First-principles data

insertion GeCl4(g) + SiHCl(g) → GeCl3SiHCl2(g) by transition-state theory with Eckart tunneling on PBE0-D3(BJ)//ωB97X-D3(BJ) (remark: the same calculation in ωB97M-V missed its lab check on rates; may be far slower at low pressure) -> log10 of the rate constant in cm³ molecule⁻¹ s⁻¹ (100 °C, high-pressure limit) -12.5, log10 of the rate constant in cm³ molecule⁻¹ s⁻¹ (200 °C, high-pressure limit) -12.8, log10 of the rate constant in cm³ molecule⁻¹ s⁻¹ (300 °C, high-pressure limit) -13.0, log10 of the rate constant in cm³ molecule⁻¹ s⁻¹ (400 °C, high-pressure limit) -13.1
pristine W(110) slab, band of the wag of CH2 bonded to C and Ru (2 modes per cell) at the reacting site after the step Ru(dmbd)(CO)3 → Ru(dmbd)(CO)2* + CO* (dmbd = 2,3-dimethylbutadiene), cell covering 1.1 square nanometres by r2SCAN+rVV10 (remark: such values missed their lab check in r2SCAN+rVV10; the product may have lower forms) -> harmonic wavenumber (intensity-weighted mean) 925 cm-1, harmonic wavenumber with D in place of H 717 cm-1
Al1 C1 Ti2 in #194, interstitial phosphorus diffusion, rate-limiting saddle for diffusion confined to the (001) plane, P bonded to 3 Al and 2 Ti, with host Al atoms pushed off their ideal sites by r2SCAN meta-GGA -> Bader charge of P -1.98 e, Bader volume of P 25.4 Å³
hydrolytic cleavage of the silicon–oxygen bond of the SiO2 model compound Si(OSiH3)3-OH facilitated by aqueous NH3, 1 M etchant, 3 more waters treated explicitly, associative channel by ωB97M-V/SMD//B3LYP-D4 (remark: this method missed its lab check) -> Gibbs energy of the product complex relative to the separated reactants (25 °C) 15.5 kJ/mol
Ga1 In1 O4 Zn1 in #10, Zn_Ga-N_O associate, cations ordered, O site, first shell of 2 Ga + 2 Zn with mean distance 1.99 Å, m_tot = 2 μB at q = 0 and 1 μB at q = -1, metastable (not lowest-energy) state at q = -1 by HSE06 hybrid DFT (remark: one charge is never the lowest (negative U); the pair isn't bound at some charges; such values missed their lab check) -> relaxation energy (charge 0, from the geometry of charge -1) 0.73 eV, Huang Rhys factor (charge 0, from the geometry of charge -1) 19, effective phonon energy (charge 0, along the 0/-1 configuration coordinate) 30 meV, relaxation energy (charge -1, from the geometry of charge 0) 0.85 eV, Huang Rhys factor (charge -1, from the geometry of charge 0) 21, effective phonon energy (charge -1, along the 0/-1 configuration coordinate) 34 meV
O vacancy–H complex in the interface region of Al2O3 on the Ga-terminated (001) surface of GaAs, 0.1 Å into the amorphous Al2O3 from interface 1, the upper cation-terminated (001) face of GaAs against Al2O3 by HISS (remark: one site in one model; the same calculation in HSE06 missed its lab check) -> transition level above valence band of GaAs (+1/-1) 1.26 eV
amorphous In-Ga-Zn-O (In:Ga:Zn = 2:1:2), In atom (with a share of the trapped electrons; neighbours O at 2.19, 2.20, 2.40 and 2.43 Å; nearest metal Zn at 2.85 Å; 1.94 Å from the defect) at an O vacancy (charge 0; the missing O was bonded to 1 In and 3 Zn; nearest metals Zn at 1.5 Å, In at 1.9 Å, Zn at 2.3 Å, Zn at 2.5 Å and Zn at 3.7 Å) by LAK ΔSCF on r2SCAN geometries (remark: not checked against measurements; a learned potential made the glass) -> core-level In 3d binding-energy shift (relative to its element's mean in the defect-free film) -0.10 eV
wurtzite GaN with Zn on 25% of the cation sites and Mo on 8.33% of the cation sites, stress-free, one quasi-random Ga32Zn12Mo4N48 cell by r2SCAN+rVV10 (remark: an electronic state is unsure) -> mean bond length of Mo 1.870 Å
Hf(NMe2)4 adsorbed on GaN(10-10), with one F on each top Ga and one H on each top N, molecular adsorption, coverage 1.01 nm⁻² by r2SCAN+rVV10 (remark: at best metastable, as a reacted form is lower in r2SCAN+rVV10) -> shortest bond from adsorbate Hf to surface F 2.19 Å, shortest bond from adsorbate N to surface Ga 2.11 Å, shortest hydrogen bond (N-H···N, from the surface's H to the acceptor) 1.96 Å, largest change in Hf-N bond length on adsorption 0.282 Å, largest change in C-N bond length on adsorption 0.033 Å, largest change in C-H bond length on adsorption -0.013 Å
corundum (Al2O3), Ge_Al-C_Al associate, charge -1, spin 1/2, about C3 symmetry, nucleus: O with 3 Al at 1.84 to 1.93 Å and 1 Ge at 1.89 Å, 1.89 Å from the atom with the most spin, mean of 3 alike by DD-PBE0 on HSE06 geometries (remark: this charge is never the stable one) -> isotropic ¹⁷O hyperfine coupling a -84.0 MHz, axial ¹⁷O hyperfine coupling b (A∥ = a + 2b) -17.5 MHz, quadrupole coupling eQVzz/h of ¹⁷O 1.95 MHz, net spin on the atom (in its Voronoi cell) 0.101 electrons
HF-mediated oxidation of the Si-Si linkage of cluster SiH(SiH3)(OH)-SiH3 (silicon model) by peracetic acid in H2O, +3 explicit H2O, [preassociated etchant] = 1 M, stepwise oxidation by ωB97M-V/SMD//B3LYP-D4 (remark: this method missed its lab check) -> Gibbs energy of the reactant complex relative to the separated reactants (25 °C) 16.0 kJ/mol, Gibbs energy of the first transition state relative to the separated reactants (Si-O forms and H transfer, 25 °C) 58.4 kJ/mol, Gibbs energy of the intermediate relative to the separated reactants (adduct, 25 °C) 54.1 kJ/mol, Gibbs energy of the second transition state relative to the separated reactants (Si-O forms, Si-Si breaks, O-O breaks and H transfer, 25 °C) 81.9 kJ/mol, Gibbs energy of the product complex relative to the separated reactants (25 °C) -515.1 kJ/mol
aqueous H2O2 + NH3 oxidation of the Si–H bond of SiH–H on the edge of a Si₁₀ cage (H-capped cluster model of Si(100)), +3 explicit H2O, [preassociated etchant] = 1 M, stepwise oxidation by ωB97M-V/C-PCM//B3LYP-D4 (remark: this method missed its lab check; probably too high, as this functional overestimates saddles with a long O-O bond) -> Gibbs energy barrier at 25 °C (largest rise from the reactants or any minimum reached first) 115.6 kJ/mol, log10 of the Eyring rate per bond in s⁻¹ (25 °C, 1 mol/L of preassociated etchant) -7.5
ScAl in Pm-3m, Li migration by the vacancy mechanism, on Al's site, paired with a vacancy of Al, rich limits set by the pure elements or spontaneous vacancies, ignoring other compounds by PBEsol on r2SCAN geometries (remark: the same calculation in r2SCAN missed its lab check; the whole cell distorts, so it may depend on the cell's size; an upper bound; diffusion in real samples may be far faster) -> activation energy of diffusion with equilibrium vacancies (Sc-rich) 3.38 eV, activation energy of diffusion with equilibrium vacancies (Al-rich) 4.31 eV
interstitial H in amorphous Ga-Sn-Zn oxide (Ga:Sn:Zn = 1:2:4) by DD-PBE0 (remark: a learned potential made the glass; not checked against measurements; leaves out levels buried in the valence band) -> standard deviation over sites of the filled Kohn-Sham defect level (charge -1, as a hydroxyl beside two trapped electrons) 0.25 eV
CuAu-I ordered InGaAs2 in P-4m2, Si on Ga's site next to Zn on Ga's site, In and Ga in alternate (001) planes (the real alloy is mostly random), charge 0, atom: As with 1 Si at 2.37 Å, 1 Zn at 2.53 Å and 2 In at 2.64 Å, 2.4 Å from the defect by PBEsol ΔSCF on r2SCAN geometries (remark: such values missed their lab check; one k-point can split like atoms by about 0.3 eV) -> core-level As 3d binding-energy shift (relative to the perfect crystal) 0.07 eV
amorphous Ga-Zn-O with Ga:Zn = 1:2, Ga atom (bonded to 4 O; 3.44 Å from the defect) at an O vacancy (charge 0; the missing O was bonded to 2 Ga and 1 Zn; nearest metals Zn at 1.5 Å, Ga at 1.9 Å, Ga at 2.4 Å, Zn at 3.2 Å and Zn at 3.4 Å) by r2SCAN meta-GGA (remark: not checked against measurements; a learned potential made the glass; with the core hole its sign may differ) -> initial-state Ga 1s binding-energy shift (relative to its element's mean in the defect-free film) 0.24 eV, initial-state Ga 1s binding-energy shift (relative to the same atom without the defect) -0.10 eV